Within SevenNet-l3i5 (machine-learned potential), orthorhombic Zr₂FeCo₂ (No. 71) is found to have a bulk modulus K of 144 GPa.
Within HSE06, tetragonal TaNb₇ (No. 139) is found to have a bulk modulus K of 185 GPa.
AuMnZrS4 (Imma) was studied in PET-OMat-S (machine-learned potential), where its bulk modulus K equals 59 GPa.
orthorhombic ScRh₄Ga₃ (No. 47) was studied in PET-OMat-S (machine-learned potential), where its bulk modulus K equals 167 GPa.
Within PBEsol, orthorhombic MnFe₃B₄ (No. 25) is found to have a bulk modulus K of 299 GPa.
Within PBEsol, hexagonal NbMnAl (No. 194) is found to have a bulk modulus K of 151 GPa.
tetragonal BeAg₂SiTe₄ (No. 121) was studied in MACE-MPA-0 (machine-learned potential), where its bulk modulus K equals 42 GPa.
orthorhombic Ag₁₂AuSb₃ (No. 42) was studied in PET-MAD-S 1.6 (machine-learned potential), where its bulk modulus K equals 87 GPa.
A15 Nb₃Ir was studied in PBEsol, where its bulk modulus K equals 241 GPa.
cubic RhSn₂ (No. 225) was studied in PBEsol, where its bulk modulus K equals 115 GPa.
Within PET-OMAD-S (machine-learned potential), tetragonal ScHfP₂ (No. 123) is found to have a bulk modulus K of 129 GPa.
Within PBEsol, orthorhombic Mn₂HgS₂Te (No. 44) (remark: not the ground state) is found to have a bulk modulus K of 50 GPa.
Ca2PbBr6 (P-31m) was studied in HSE06+D3, where its bulk modulus K equals 12 GPa.
Within LDA, cubic BaAlO₃ (No. 221) is found to have a bulk modulus K of 164 GPa.
rhombohedral CdTe (No. 166) was studied in HSE06+D3, where its bulk modulus K equals 21 GPa. When CdTe (zincblende, F-43m) is measured, the bulk modulus is 42 GPa.
Within PBEsol, rhombohedral La₃PtPd₈ (No. 166) is found to have a bulk modulus K of 139 GPa.
GdCdAsO (P4/nmm) was studied in MACE-MPA-0 (machine-learned potential), where its bulk modulus K equals 78 GPa.
Within HSE06, CdMg5S6 (P3m1) is found to have a bulk modulus K of 60 GPa.
Mo3Ru4Co (Cmm2) was studied in HSE06, where its bulk modulus K equals 302 GPa.
hexagonal Mg₂Lu₂O₅ (No. 194) was studied in PBEsol, where its bulk modulus K equals 133 GPa.
cubic Mo₂CrMn (No. 225) was studied in r2SCAN, where its bulk modulus K equals 276 GPa.
C4H8N10S8 (P-1) was studied in rVV10, where its bulk modulus K equals 21 GPa.
Within PBEsol, cubic Li₃Ge (No. 225) is found to have a bulk modulus K of 35 GPa.
Within PBEsol, tetragonal Mn₂Fe₃Co₅ (No. 123) is found to have a bulk modulus K of 209 GPa.
orthorhombic Co₃PtCu₂ (No. 38) was studied in EAM (force field), where its bulk modulus K equals 172 GPa.
cubic CoCuP (No. 216) was studied in r2SCAN, where its bulk modulus K equals 181 GPa.
tetragonal YAg₂Ga₂ (No. 139) was studied in r2SCAN, where its bulk modulus K equals 92 GPa.
Within PET-MAD-S 1.6 (machine-learned potential), Zn5CdS2Se4 (P1) is found to have a bulk modulus K of 62 GPa.
rhombohedral K₄CdAsP (No. 160) was studied in PET-OMat-S (machine-learned potential), where its bulk modulus K equals 15 GPa.
rhombohedral TlScF₆ (No. 148) was studied in PBEsol, where its bulk modulus K equals 11 GPa.
Cu4Ni (I4/mmm) was studied in PET-OMat-S (machine-learned potential), where its bulk modulus K equals 155 GPa.
tetragonal MgIn₂SnN₄ (No. 121) (keeping the MgIn₂GeN₄ lattice) was studied in PBEsol, where its bulk modulus K equals 185 GPa.